Calculated properties

[r2SCAN] Nb6MoFe in I4/mmm, No. 139 (remark: metallic, and in good metals electrons carry most of the heat): bulk/shear modulus ratio = 3.08, compressional wave velocity = 5.51 km s⁻¹, transverse acoustic velocity = 2.62 km s⁻¹, average sound speed v_avg = 2.95 km s⁻¹, Debye temperature = 342 K, glass limit of κ_lat = 0.91 W/(m·K)
[r2SCAN] BiCu2O2(AsO4) in Pnma, No. 62: bulk/shear modulus ratio = 2.22, compressional wave velocity = 4.33 km s⁻¹, transverse acoustic velocity = 2.29 km s⁻¹, average sound speed v_avg = 2.56 km s⁻¹, Debye temperature = 330 K, glass limit of κ_lat = 0.92 W/(m·K)
[r2SCAN] Sc6CoGa2 in P-62m, No. 189 (remark: metallic, and in good metals electrons carry most of the heat): bulk/shear modulus ratio = 1.99, compressional wave velocity = 5.49 km s⁻¹, transverse acoustic velocity = 3.01 km s⁻¹, average sound speed v_avg = 3.36 km s⁻¹, Debye temperature = 366 K, glass limit of κ_lat = 0.86 W/(m·K)
[r2SCAN] Y2IrZn in Fm-3m, No. 225 (remark: metallic, and in good metals electrons carry most of the heat): bulk/shear modulus ratio = 2.54, compressional wave velocity = 4.23 km s⁻¹, transverse acoustic velocity = 2.15 km s⁻¹, average sound speed v_avg = 2.41 km s⁻¹, Debye temperature = 261 K, glass limit of κ_lat = 0.63 W/(m·K)
[r2SCAN] V5S8 in P-1, No. 2: bulk/shear modulus ratio = 1.35, compressional wave velocity = 5.84 km s⁻¹, transverse acoustic velocity = 3.57 km s⁻¹, average sound speed v_avg = 3.94 km s⁻¹, Debye temperature = 453 K, glass limit of κ_lat = 1.1 W/(m·K)
[r2SCAN] BiSc2TaO8 in Cmmm, No. 65: bulk/shear modulus ratio = 2.08, compressional wave velocity = 6.69 km s⁻¹, transverse acoustic velocity = 3.62 km s⁻¹, average sound speed v_avg = 4.04 km s⁻¹, Debye temperature = 521 K, glass limit of κ_lat = 1.5 W/(m·K)
[r2SCAN] V2Cu in P21/m (remark: metallic, and in good metals electrons carry most of the heat): bulk/shear modulus ratio = 2.38, compressional wave velocity = 5.92 km s⁻¹, transverse acoustic velocity = 3.07 km s⁻¹, average sound speed v_avg = 3.44 km s⁻¹, Debye temperature = 438 K, glass limit of κ_lat = 1.2 W/(m·K)
[r2SCAN] Sr5Zn5Ga2 in C2/m, No. 12 (remark: metallic, and in good metals electrons carry most of the heat): bulk/shear modulus ratio = 2.06, compressional wave velocity = 3.25 km s⁻¹, transverse acoustic velocity = 1.77 km s⁻¹, average sound speed v_avg = 1.97 km s⁻¹, Debye temperature = 192 K, glass limit of κ_lat = 0.41 W/(m·K)
[r2SCAN] YZrNi8B2 in P6/mmm, No. 191 (remark: metallic, and in good metals electrons carry most of the heat): bulk/shear modulus ratio = 2.18, compressional wave velocity = 6.23 km s⁻¹, transverse acoustic velocity = 3.33 km s⁻¹, average sound speed v_avg = 3.72 km s⁻¹, Debye temperature = 486 K, glass limit of κ_lat = 1.4 W/(m·K)
[r2SCAN] Tb2Cu(SO4)2(OH)4 in P2_1/c, No. 14: bulk/shear modulus ratio = 2.11, compressional wave velocity = 5.21 km s⁻¹, transverse acoustic velocity = 2.81 km s⁻¹, average sound speed v_avg = 3.14 km s⁻¹, Debye temperature = 426 K, glass limit of κ_lat = 1.3 W/(m·K)
[r2SCAN] CaCuSbSe3 in P2_1/m, No. 11: bulk/shear modulus ratio = 2.17, compressional wave velocity = 3.74 km s⁻¹, transverse acoustic velocity = 2.00 km s⁻¹, average sound speed v_avg = 2.23 km s⁻¹, Debye temperature = 230 K, glass limit of κ_lat = 0.51 W/(m·K)
[r2SCAN] CaMn4Ga8 in I4/mmm (remark: metallic, and in good metals electrons carry most of the heat): bulk/shear modulus ratio = 1.49, compressional wave velocity = 4.51 km s⁻¹, transverse acoustic velocity = 2.69 km s⁻¹, average sound speed v_avg = 2.98 km s⁻¹, Debye temperature = 350 K, glass limit of κ_lat = 0.86 W/(m·K)